r²SCAN run on hexagonal Co3Ta2Si (No. 194) finished: mean atomic volume = 12.5 Å3/atom
HSE06+D3 run on tetragonal CdCs2GeSe4 (No. 121) finished: mean atomic volume = 30.5 Å3/atom
r²SCAN run on tetragonal Pd3TaH (No. 107) finished: mean atomic volume = 12.7 Å3/atom
r²SCAN run on tetragonal AlIr5Mg2B2 (No. 127) finished: mean atomic volume = 12.9 Å3/atom
r²SCAN run on trigonal Al2CdAg3 (No. 156) finished: mean atomic volume = 17.3 Å3/atom
r²SCAN run on tetragonal SrLi4K2Ge8Si16P24 (No. 83) finished: mean atomic volume = 22.0 Å3/atom
r²SCAN run on Nb14CoAl6C7 (P63/m), no spin finished: mean atomic volume = 14.5 Å3/atom
r2SCAN+rVV10 run on monoclinic Al5GaSe6 (No. 12) finished: mean atomic volume = 25.0 Å3/atom
r²SCAN run on cubic Ga17Os6Lu6 (No. 225) finished: mean atomic volume = 17.4 Å3/atom
r2SCAN+rVV10 run on CsSn7Se8S6 (P-3) finished: mean atomic volume = 35.2 Å3/atom
r²SCAN run on monoclinic In21Li17O40 (No. 8) finished: mean atomic volume = 11.3 Å3/atom
r2SCAN+rVV10 run on Ag16In7Ga8MoTe16Se16 (P2) finished: mean atomic volume = 28.6 Å3/atom